r2SCAN+rVV10 predicts that the reaction O-H* + Hf(MeCp)2Me(OMe) → O-Hf(MeCp)2Me* + MeOH (Hf(MeCp)2Me(OMe) = methoxo(methyl)bis(methylcyclopentadienyl)hafnium) at a full inhibitor layer of acetylacetone (enol) (bound by Hacac + OH* → C5H7O2* + H2O; 3.3 per nm²), less one molecule per cell, on a-HfO₂ (6.7 OH/nm²) (A = 1.19 nm² per cell) (remark: a spectator ligand has slipped on or left its metal; one patch of a glass that a learned potential made) has a shorter forming-or-breaking H-O distance at the TS of 1.14 Å, a longer reacting H–O bond distance at the saddle point of 1.29 Å, a shorter forming-or-breaking Hf-O distance at the TS of 2.10 Å and a longer reacting Hf–O bond distance at the saddle point of 2.20 Å. r2SCAN+rVV10 gives the reaction O-H* + RuO4 → O-RuO3(OH)* at a full inhibitor layer of butyltrihydroxysilane (bound by Si(nBu)(OH)3 + H* → SiC4H11O2* + H2O; 2.8 per nm²), less one molecule per cell, on amorphous SiO2 with 4.1 OH per nm² (1.45 nm² cell) (remark: one patch of a glass that a learned potential made; the slab has a lower form) a shorter forming-or-breaking H-O distance at the TS of 1.13 Å, a longer reacting H–O bond distance at the saddle point of 1.30 Å and a reacting Ru···O separation at the transition state of 2.32 Å. r2SCAN+rVV10 predicts that the reaction N-H* + Hf(MeCp)2Me(OMe) → N-Hf(MeCp)2Me* + MeOH (Hf(MeCp)2Me(OMe) = methoxo(methyl)bis(methylcyclopentadienyl)hafnium) at a full inhibitor layer of acetic acid (bound by AcOH + NH2* → C2H3O2* + NH3; 4.3 per nm²), less one molecule per cell, on a-Si₃N₄ with 4.3 NH₂/nm² and 4.3 NH/nm² (A = 1.16 nm² per cell) (remark: a spectator ligand has slipped on or left its metal; one patch of a glass that a learned potential made; the slab has a lower form) has a reacting H···O separation at the transition state of 1.10 Å, a reacting Hf···N separation at the transition state of 2.44 Å, a reacting N···H separation at the transition state of 1.47 Å and a reacting Hf···O separation at the transition state of 2.11 Å. r2SCAN+rVV10 predicts that the reaction [CH2O3S]H* + RuO4 → [CH2O3S]ORuO2(OH)* at a full inhibitor layer of methanesulfonic acid (bound by MeSO3H → CH3SO3* + ½ H2; 5.7 per nm²) on clean Ru(0001) (A = 1.57 nm² per cell) has a reacting H···O separation at the transition state of 0.98 Å, a reacting C···O separation at the transition state of 2.54 Å and a reacting C···H separation at the transition state of 2.54 Å.